DFT results

## clean Si(001)-(2×1) under −1.5% biaxial strain, reaction In (adatom) + Si (top layer) → In (top layer) + Si (adatom) (an adatom's exchange into the top layer), 2.29 nm² simulation cell
HSE06-D3(BJ)//r2SCAN+rVV10 results
remark: not checked against measurements
forward activation energy: 1.98 eV
ΔE‡_rev: 0.91 eV

## gaseous MoCl3(NEt2)⁻, quartet, anion of: trichloro(diethylamido)molybdenum
ωB97X-D3(BJ) results
zero-point vibrational energy (ZPVE): 3.887 eV

## low-density non-crystalline InGaZnO<sub>4</sub> (mass density 5.24 g/cm³), In atom (bonded to 5 O; 2.67 Å from the defect) at interstitial H (charge -1; as a hydroxyl; nearest metals Zn at 2.4 Å, In at 2.7 Å, Zn at 2.8 Å, In at 2.9 Å and In at 2.9 Å)
LAK on r2SCAN geometries results
remark: such values missed their lab check, which had only other elements; a learned potential made the glass; it may ionize in a larger cell; metals trap two of the electrons, and in HSE06 such forms are almost never as stable as charge +1
¹¹⁵In nuclear quadrupole coupling constant (C_Q): -121 MHz

## GaN, silicon–nitrogen defect pair (Si<sub>Ga</sub>–N<sub>i</sub>), charge 0, atom: N with 1 N at 1.44 Å, 1 Si at 1.66 Å and 1 Ga at 1.86 Å, part of the defect
r2SCAN ΔSCF results
remark: such values missed their lab check
N 1s core-electron binding energy shift (ΔCEBE) relative to the pristine lattice: -0.25 eV
initial-state contribution to the N 1s core-level shift relative to the perfect crystal: -0.77 eV
screening contribution to the N 1s binding-energy shift with respect to the pristine crystal: 0.52 eV

## W_Mo defect at a depth of 4.6 Å in Mo/Si-terminated tetragonal MoSi<sub>2</sub>(110)
BEEF-vdW on rescaled rev-vdW-DF2 geometries results
remark: the same calculation in rev-vdW-DF2 missed its lab check on pure metals
formation energy of substitutional W on the Mo site (referenced to the elemental solids): 0.45 eV

## otherwise H-covered Si(110), reaction AsH2C(CH3)3(g) → AsHC(CH3)3* + H* (dissociative adsorption) at two top atoms that surface each other across a trough (bare Si and bare Si), 1.25 nm² cell
rev-vdW-DF2//r2SCAN+rVV10 results
remark: r2SCAN+rVV10 missed its lab check on barriers; the saddle covers only part of the step
energy barrier measured from the start of the path: 0.21 eV
transition state energy with respect to the isolated reactants: -0.80 eV
ΔE‡_rev: 1.83 eV

## Si<sub>4</sub>O<sub>5</sub>N<sub>2</sub> on a Si(001) substrate, Si dangling bond (backed by three Si, a model of the Pb1 centre) near the interface, 1.1 Å deep in Si, measured from interface 2
DFT-HSE06 results
remark: one site in one model; this method missed its lab check
isotropic part of the 29Si hyperfine tensor at the atom with the largest spin, charge state 0: -356.7 MHz

## diffusion of Cd along the fcc Cu Σ5 (310)[001] symmetric tilt GB
DFT-r2SCAN results
remark: this method missed its lab check; may depend on the cell's width
Arrhenius activation energy for diffusion along [001], including any point-defect formation term: 1.68 eV
change in diffusion activation energy from bulk to boundary (direction of lowest activation energy): -0.04 eV
lowest grain-boundary diffusion activation energy relative to bulk, including the segregation energy: -1.06 eV

## beta-Si<sub>3</sub>N<sub>4</sub>, carbon–phosphorus defect pair (CN–PSi), charge -1, spin 1/2, on the N site with 3 Si at a mean 1.74 Å, about Cs symmetry, nucleus: P with 1 C at 1.71 Å and 3 N at 1.73 to 1.82 Å, part of the defect and with the most spin
DFT-HSE06 results
remark: this charge is never the stable one
integrated spin magnetization in the atom's Voronoi volume: 0.401 electrons
s-orbital spin population in the atom's PAW sphere: 0.127 electrons
integrated p spin density inside the atomic PAW sphere: 0.143 electrons
d-orbital spin population in the atom's PAW sphere: 0.036 electrons

## Si–O bond cleavage in Si(OH)<sub>3</sub>-OSiH<sub>3</sub> (a cluster model of SiO<sub>2</sub>) by H<sub>2</sub>PO<sub>4</sub>⁻ in aqueous solution, 3 additional explicit water molecules, 1 M etchant, associative mechanism
r2SCAN-D4/SMD//B3LYP-D4 results
remark: this method missed its lab check
activation free energy at 25 °C (largest rise from the reactants or any earlier minimum): 62.1 kJ mol⁻¹
log₁₀(k<sub>TST</sub>/s⁻¹) per bond (25 °C, [etchant] = 1 M): 1.9

## TiC [Fm-3m], H<sub>i</sub> migration, H<sub>2</sub> pressure of 1 bar, dilute-solution approximation, neglecting tunneling and compound formation
r2SCAN + harmonic transition-state theory results
remark: not checked against measurements
log10 permeability in atoms/(m·s) at 100 °C: -0.6
log10 permeability in atoms/(m·s) at 400 °C: 8.4
log10 permeability in atoms/(m·s) at 800 °C: 12.6

## B4C [Cm], interstitial Ni
DFT-HSE06 results
shortest Ni–C separation, defect charge +2: 2.01 Å
shortest Ni–B separation, defect charge +1: 1.99 Å
shortest Ni–B separation, defect charge 0: 2.00 Å
shortest Ni–B separation, defect charge -2: 1.94 Å

## gaseous Co(C6H12N3S2)3 (C6H12N3S2 has SMILES CN(C)C(=S)N=C([S-])N(C)C), from the crystal with space group Pca21, 4 formula units per primitive cell
r2SCAN on an unrelaxed geometry taken from a crystal results
energy of the S = 1 state relative to the S = 0 state: 123 kJ/mol
energy of the S = 2 state relative to the S = 0 state: 211 kJ/mol

## polar orthorhombic (Pca21) ZrO2 with N on 3.12% of the anion sites and H on 3.12% of the anion sites, variable-cell relaxation to zero stress, Zr<sub>32</sub>O<sub>60</sub>N<sub>2</sub>H<sub>2</sub> supercell
r2SCAN+rVV10 results
average transverse effective charge Z*<sub>T</sub> of Zr: 5.34 e
average transverse effective charge Z*<sub>T</sub> of O: -2.70 e
average transverse effective charge Z*<sub>T</sub> of N: -3.35 e
average transverse effective charge Z*<sub>T</sub> of H: -1.01 e

## P–Sc pair (neutral atoms, isolated), unrestricted formalism, lowest electronic state obtained
scalar-relativistic r2SCAN results
⟨S**2⟩ at r = 0.15 Å: 2.02
⟨S**2⟩ at r = 0.2 Å: 2.03
⟨S**2⟩ at r = 0.25 Å: 2.02
⟨S**2⟩ at r = 0.3 Å: 2.02
⟨S**2⟩ at r = 0.35 Å: 2.00
⟨S**2⟩ at r = 0.4 Å: 2.00

## interstitial H in a metal/insulator/metal stack of amorphous SiO<sub>2</sub> between Ru(0001) electrodes, with 1.1 more O per nm², d = 1.1 Å from the electrode's outermost plane, interface 1, 10.5×10¹³ cm^-2
LAK results
remark: one site in one model; only its sign was checked against measurements
electron barrier shift (positive for an increase in effective work function): 0.36 eV